Calculated properties

Q: What does transition-state theory on optB88-vdW//r²SCAN+rVV10 give for the reaction O-H* + Ge2H6 → O-GeH3* + GeH4 on methylated amorphous SiO2 as a model for SiOCH, with 2.8 Si–CH3 nm⁻² and 1.4 OH nm⁻² (in-plane cell area 1.45 nm², pressure of the gas 10 Pa) (remark: r2SCAN+rVV10 missed its lab check on sticking probabilities; one patch of a glass that a learned potential made; the slab may have a lower form; with estimated vibrations)?
A: The log10 of the rate constant of the reaction from the adsorbed state in s⁻¹ (250 °C) is -6.7.

Task: estimate the transition-state theory on optB88-vdW//r²SCAN+rVV10 result for the reaction N-H* + PH2(tBu) → N-PH2* + isobutane (PH2(tBu) = (tert-butyl)phosphine) on amorphous Si3N4 with surface densities of 4.3 NH2 and 4.3 NH per nm² (in-plane cell area 1.16 nm², pressure of the gas 10 Pa) (remark: r2SCAN+rVV10 missed its lab check on sticking probabilities; its edge-sharing tetrahedra may be unusually reactive; one patch of a glass that a learned potential made; the slab has a lower form; with estimated vibrations).
Answer: log10 of the rate constant of the reaction from the adsorbed state in s⁻¹ (250 °C) -14.3